- V_O near the Al2O3/In0.5Ga0.5As(001) interface (As-terminated In0.5Ga0.5As), 1.3 Å into the amorphous Al2O3 from interface 2, the lower As-terminated (001) face of In0.5Ga0.5As against Al2O3, at a site bonded to 3 Al: HSE06 (remark: one site in one model; one charge is only metastable; includes a wider rearrangement of the stack; not converged with the cell's size; a lower structure may be missing; this method missed its lab check) transition level above valence band of In0.5Ga0.5As (+2/+1) 1.14 eV, transition level below conduction band of In0.5Ga0.5As (+2/+1) -0.62 eV, transition level above valence band of amorphous Al2O3 (+2/+1) 4.77 eV, transition level below conduction band of amorphous Al2O3 (+2/+1) 0.67 eV
- transition state for the gas-phase protolysis reaction B(CH3)3 + HBr → BBr(CH3)2 + CH4, reaction path with 2S+1 = 1: ωB97X-D3(BJ) B-C distance (breaking bond) 1.72 Å, B-C Mayer bond order (breaking bond) 0.82, H-Br distance (breaking bond) 1.68 Å, H-Br Mayer bond order (breaking bond) 0.48, B-Br distance (forming bond) 2.42 Å, B-Br Mayer bond order (forming bond) 0.52
- wet-etch step in which H3PO4 in water breaks the Si-O bond of the SiO2 cluster model Si(OH)3-OSiF3, associative attack at 1 molar etchant, with 3 more water molecules included explicitly: PBE0-D3(BJ)/SMD//B3LYP-D4 (remark: this method missed its lab check) Gibbs energy of the intermediate relative to the separated reactants (adduct, 25 °C) 24.5 kJ/mol
- an extra Ni atom in amorphous AlN, charge 0, mean over cells: r2SCAN+rVV10 on r2SCAN geometries (remark: not checked against measurements; a learned potential made the glass; a lower path may be missing) barrier to migrate 10 Å from its lowest site 2.72 eV
- diamond cubic Si (Fd-3m), Au on Si's site next to S on Si's site, charge 0, spin 1/2, about Cs symmetry, nucleus: Si with 4 Si at 2.32 to 2.36 Å, 3.83 Å from the atom with the most spin, mean of 2 alike: HSE06 net spin on the atom (in its Voronoi cell) 0.018 electrons, net s spin on the atom (in its PAW sphere) 0.002 electrons, net p spin on the atom (in its PAW sphere) 0.007 electrons
- N2O* → NO* + N* on Ir(111) precovered with 2.9 PF3/nm², A = 1.03 nm²: harmonic transition-state theory on RPBE//rev-vdW-DF2 (remark: the barrier may be too high, as the path starts above the reactants' lowest state; the saddle has no imaginary mode on a rigid slab; an earlier saddle may be higher) log10 of the backward rate constant in s⁻¹ (300 °C, per site at unit coverages) -0.9, log10 of the reaction probability per collision from the gas (300 °C, if the layer doesn't block it) -10.5
- N on O's site with added H near the interface of amorphous SiO2 on amorphous InGaZnO4, 6.5 Å into the amorphous InGaZnO4 from interface 1: HSE06 (remark: one site in one model; includes a wider rearrangement of the stack; an unsure charge correction; the passivant doesn't stay bonded at the defect; not checked against measurements) binding energy (positive if bound) relative to interstitial H 6.0 Å into the amorphous InGaZnO4 (Fermi level at the VBM of amorphous InGaZnO4) 0.35 eV
- the aqueous cleavage of the Zr-O bond of ZrF3-OZr(OH)3 (a cluster model of ZrO2) by HF with H3O⁺, 3 further explicit waters, etchant at 1 mol/L, its parts already together, a path on which the metal first binds the new group: ωB97M-V/SMD//B3LYP-D4 (remark: this method missed its lab check; includes the metal's uptake of water; the metal may hold too few waters; forms with a further bridge, which can be much lower, were left out) electronic energy of the first transition state relative to the separated reactants (Zr-F forms and H transfer) -187.3 kJ/mol, electronic energy of the intermediate relative to the separated reactants (with the bond whole and a new group other than water on the metal) -262.1 kJ/mol, electronic energy of the second transition state relative to the separated reactants (Zr-O breaks) -219.7 kJ/mol
- SF6 on hydroxylated β-Ga2O3(010) (5.8 terminal and 5.8 bridging OH per nm²), not dissociated, surface concentration 0.73E14 cm-2: ωB97M-V//r2SCAN+rVV10 (remark: not checked against measurements) adsorption energy (negative if bound) -0.37 eV
- alpha-Al2O3 (R-3c), interstitial Mo, charge +1, spin 1/2, about Ci symmetry, nucleus: O with 4 Al at 1.88 to 2.14 Å and 1 Mo at 2.12 Å, 2.12 Å from the atom with the most spin, mean of 2 alike: HSE06 principal ¹⁷O hyperfine value (smallest in size) 5.06 MHz, principal ¹⁷O hyperfine value (middle in size) 6.01 MHz, principal ¹⁷O hyperfine value (largest in size) -6.19 MHz, core-polarization part of the isotropic ¹⁷O hyperfine coupling 1.76 MHz
- Mg3CdTe4 (P-43m), Sc on Mg's site, an ordered alloy: r2SCAN+rVV10 distance from the Sc atom to its nearest neighbour, Te (charge 0) 2.87 Å, displacement of the Sc atom from the lattice site (charge 0) 0.00 Å
- (100)-oriented orthorhombic Hf0.5Zr0.5O2 on amorphous SiO2, O vacancy with added 2 H (charge +4; 0.4 Å into the amorphous SiO2 from the interface; nearest its centre are O at 0.6 Å, H at 1.2 Å and Si at 1.2 Å) in a stack: PBEsol on HSE06 geometries (remark: atoms' shifts narrowly missed their lab check; one small model of the interface; the alloy is an ordered stand-in; the passivant doesn't stay bonded at the defect) initial-state O 1s binding-energy shift caused by the defect (one atom 2.8 Å from the defect's centre) 0.88 eV, initial-state O 1s binding-energy shift caused by the defect (one atom 3.3 Å from the defect's centre) 0.74 eV, initial-state Zr 3d binding-energy shift caused by the defect (one atom 3.4 Å from the defect's centre) 1.04 eV, initial-state O 1s binding-energy shift caused by the defect (one atom 4.4 Å from the defect's centre, the lower in value of 2 sorts there) 0.91 eV, initial-state O 1s binding-energy shift caused by the defect (one atom 4.4 Å from the defect's centre, the higher in value of 2 sorts there) 1.28 eV, initial-state O 1s binding-energy shift caused by the defect (one atom 4.6 Å from the defect's centre) 1.93 eV